DFT results

When the aqueous acid–base equilibrium [Ta(C₃H₂O₄)(C₃H₃O₄)(OH)₂(H₂O)] ⇌ H⁺ + [Ta(C₃H₂O₄)(C₃H₃O₄)(OH)₃]⁻ (ligand, in any protonation state: malonate) is calculated with ωB97M-V/SMD//B3LYP-D4 with no outer waters and a literature proton hydration energy (remark: this method missed its lab check; the method's mean absolute error on like measurements is 4.1 log units), the pKa (25 °C) is -5.7 and the standard Gibbs energy of reaction (ΔrG°) at 25 °C is -32.6 kJ mol⁻¹.
We ran rev-vdW-DF2 on the reaction ScCp2Cl* → ScCpCl* + (Cp)* on Al/Sc-terminated Al3Sc(111) precovered with 15.3 Al per nm² (2.03 nm² cell) (remark: this method missed its lab check on clean surfaces' barriers; the surface itself rearranges; the layer rearranges into a higher form than its reference, and a lower one may exist; only an estimate, as no saddle converged; it binds differently on the clean surface; DFT didn't follow the whole path; the clean surface's value is doubtful) and found that its ΔΔE_TS (covered − clean, each vs. gas phase) is 0.61 eV.
We ran HSE06 hybrid DFT on N on Ge's site next to S on Ge's site in diamond-cubic Ge (Fd-3m) (in its lowest form at each charge) and found that its min eig(Pij), elastic dipole tensor, q = +1, EF − E_VBM = 0 (positive for expansion) is -16.6 eV, its middle eigenvalue of the elastic dipole tensor, charge state +1, EF at the valence band maximum (positive for lattice expansion) is -16.6 eV and its largest principal value of the elastic dipole tensor in charge state +1 with the Fermi level at the VBM (positive for lattice expansion) is 6.8 eV.
When an ordered monolayer of the phosphonic acid C11H26NO3P (R-PO(OH)2 → RPO3H* + ½ H2, R = 11-aminoundecyl) on clean TiN(100) (3.2 molecules per nm², 2 per cell) is calculated with rev-vdW-DF2 (remark: this kind of calculation missed its lab check; such changes were mostly too negative), the work function difference (coated minus uncoated) is -0.36 eV.
We ran RPBE on r2SCAN geometries on interstitial Zr in amorphous Zr₄₁Si₁₁N₄₈ (relaxed from the largest voids, mean over sites) (remark: not checked against measurements; a learned potential made the glass; the glass settled further at some sites) and found that its heat of solution relative to bulk Zr is -0.37 eV.
When a vanadium-on-Si substitution paired with a vacancy on the C sublattice in 4H-SiC (on the hexagonal site of C and the quasi-cubic site of Si, net spin 1 μB at charge +2 and 2 μB at charge +1, in a metastable form at charge +1) is calculated with HSE06 hybrid DFT (remark: such barriers missed their lab check, and real ones can be far lower), the classical barrier for hole capture at charge state +1 (configuration-coordinate diagram) is 0.00 eV and the Marcus hole-capture barrier, q = +1 is 0.00 eV.
We ran r2SCAN-D4//ωB97X-D3(BJ) on the mono-THF adduct WOCl₄(thf) dissociating in the gas phase to WOCl₄ and free tetrahydrofuran (thf: tetrahydrofuran) (remark: not checked against measurements) and found that its bond dissociation energy D_0 is 0.84 eV.
We ran PBEsol ΔSCF on r2SCAN+rVV10 geometries on an O atom (bonded to C and Ti; accepting 2 H bonds from O; one of 4 alike) of intact adsorbed Ti(OMe)4 on α-Al₂O₃ (0001) (hydroxylated, bridging OH: 15.3 nm⁻²) (coverage 0.73 per nm²) (remark: not checked against measurements) and found that its core-level O 1s binding-energy shift (relative to O bonded to C and Ti in gaseous Ti(OMe)4) is -0.82 eV.
We ran HSE06 hybrid DFT on a Pt-on-Ti substitution in rutile (TiO₂) (net spin 0 μB at charge 0 and 1 μB at charge -1) (remark: depends on the cell's size; the host also self-traps holes; such energies were too low in their lab check) and found that its vertical optical emission energy, defect to valence band, charge -1 before capture is 2.06 eV.
When the reaction H2Se(g) → SeH* + H* (dissociative adsorption; SeH goes to the Al atom and H to the As atom) at two bonded surface atoms (bare Al and bare As) on bare (110) face of AlAs (1.36 nm² cell) is calculated with RPBE//r2SCAN+rVV10 (remark: not checked against measurements), the energy change on reactant adsorption (adsorbed minus separated) is -0.47 eV and the energy of reaction from isolated reactants to product is -0.78 eV.
We ran rev-vdW-DF2 on an ordered monolayer of the phosphonic acid C12H24F3O3P (R-PO(OH)2 → RPO3H* + ½ H2, R = 12,12,12-trifluorododecyl) on bare Rh(111) substrate (remark: not checked against measurements; a small difference, which magnifies errors) and found that its grafting energy per additional molecule between grafting densities of 3.22 and 4.02 nm⁻² (negative = favourable) is -2.5 eV and its grafting energy per additional molecule between grafting densities of 4.02 and 4.60 nm⁻² (negative = favourable) is -2.0 eV.
We ran r2SCAN meta-GGA on an O atom (bonded to 2 In and 1 Ga; 2.62 Å from the defect) at interstitial H (charge -1; as H on metal; nearest metals In at 1.9 Å, In at 2.0 Å, Ga at 2.7 Å, In at 3.1 Å and Zn at 3.2 Å) in amorphous In-Ga-Zn oxide (In:Ga:Zn = 2:3:1) (remark: not checked against measurements; a learned potential made the glass; usually not the lowest form at this charge; includes a lasting rearrangement of the glass; without the cell's charged background, about 0.2 eV higher per unit of positive charge; with the core hole its sign may differ) and found that its initial-state oxygen 1s core-electron binding energy minus its mean value in the film without defects is -0.15 eV and its O 1s binding energy shift in the initial-state approximation, relative to the same atom without the defect is -0.22 eV.
We ran rev-vdW-DF2 on the reaction Ru(CH2CHCHCH2)(PhEt)* → Ru(CH2CHCCH2)(PhEt)* + H* on Ru(10-15) precovered with 5.9 CO per nm² (1.69 nm² cell, PhEt: ethylbenzene) (remark: this method missed its lab check on clean surfaces' barriers; any barrier to entering the layer is left out) and found that its transition-state energy referenced to the vapor-phase reactant is -3.32 eV.
When the band of the antisymmetric W-F stretch of F bonded to Mo and W (2 modes per cell) at the reacting site after the step WF6 → WF5* + F* on bare Mo(110) (1.1 nm² cell) is calculated with r2SCAN+rVV10 (remark: not checked against measurements; the product may have lower forms), the out-of-plane IR intensity per cell is 0.3 km/mol.
We ran r2SCAN meta-GGA on a Nb-on-Hf substitution paired with a vacancy on the O sublattice in monoclinic HfO₂ (P2₁/c, monoclinic) (in its lowest form at each charge) (remark: the supercell may bias an open shell's anisotropy; not checked against measurements) and found that its lowest eigenvalue of the elastic dipole tensor in charge state 0 (positive for lattice expansion) is -5.2 eV, its P2 (q = 0), elastic dipole tensor eigenvalue with P1 ≤ P2 ≤ P3 (positive for expansion) is -3.1 eV and its largest principal value of the elastic dipole tensor in charge state 0 (positive for lattice expansion) is -2.1 eV.
We ran HSE06 hybrid DFT on Hf on Ga's site next to a vacancy of Ga in β-Ga2O3 (C2/m) (on the Ga site with 4 O neighbours at a mean 1.84 Å and the Ga site with 4 O neighbours at a mean 1.84 Å, net spin 1 μB at charge +1 and 2 μB at charge 0, in a metastable form at charge +1) (remark: it has rearranged away from the named sites; one charge is never the lowest (negative U); may be a broken-symmetry spin state; its two charges lie on unlike sites) and found that its charge-state transition level (+/0) referenced to the VBM is 0.36 eV and its donor ionization energy (+/0) is 3.85 eV.